Simulation summary

crystal  symmetry  method  bulk elastic modulus [GPa]
MoNTa  P4/nmm  DFT-r2SCAN  322